Calculated properties

When Cl as an interstitial at the interface of NiSi2(111) on Si(111), type B (1.95×10¹⁴ per cm²) is calculated with r²SCAN (remark: another sort of site lies lower; an idealized interface; this method failed its lab check), the E(interstitial in Si interior) − E(main interface site) is 0.93 eV, the ΔE (interface interstitial minus main interface site) is 0.00 eV, the relative energy E_rel at the silicon site in the 1st atomic plane of NiSi2 (main interface site taken as zero) is -0.26 eV, the E(interstitial in NiSi2 bulk) − E(main interface site) is 3.71 eV and the relative energy (Si site in bulk-like NiSi2 vs. main interface site) is 1.44 eV.
When SiO2/Si(111):Cl_i, abrupt interface (impurity sheet density 1.95×10¹⁴ cm⁻²) is calculated with r²SCAN (remark: another sort of site lies lower; energies inside the insulator are largely the cost of charging the slab; a lone dopant may differ; an idealized interface; this method failed its lab check), the E(interstitial in Si interior) − E(main interface site) is 2.06 eV, the ΔE (interface interstitial minus main interface site) is 0.00 eV, the substitutional site energy on the O site at the interface, relative to the main interface site is -0.75 eV, the relative energy (O site in bulk-like SiO2 vs. main interface site) is 0.59 eV and the E(interstitial in SiO2 bulk) − E(main interface site) is 1.26 eV.